Q: What does harmonic transition-state theory on rev-vdW-DF2 give for H transfer from adsorbed CH3CH2OH to adsorbed acac, giving Hacac* + CH3CH2O*, on Rh(111) (Hacac: acetylacetone (enol), acac: acetylacetonate) (remark: this method missed its lab check on barriers)?
A: The 300 °C reverse rate constant per site at unit coverages, log10(k/s⁻¹) is 11.6.

Q: What does PBE0-D3(BJ)//ωB97X-D3(BJ) give for Cl-atom loss on electron ionization of gaseous Ta(SiH3)Cl4 (products: Ta(SiH3)Cl3⁺ + Cl + 2 e⁻) (remark: not checked against measurements)?
A: The thermodynamic energy threshold E_thr at 0 K is 10.99 eV.

Measurements on V6O13 (C2/m) find a formation enthalpy of -2.424 eV/atom (298 K).
Q: What does r2SCAN+rVV10//rev-vdW-DF2 give for V6O13 (C2/m) (remark: not checked against measurements; open d shells are described poorly without a U)?
A: The formation enthalpy is -2.63 eV atom⁻¹.

Q: What does rev-vdW-DF2 give for tailed-C7 adsorbed on Ru(10-15) (tailed-C7: a ring of six bare carbon atoms with a seventh on it) (remark: this method missed its lab check)?
A: The E_form using CH4 gas and H2 gas as references is 10.33 eV.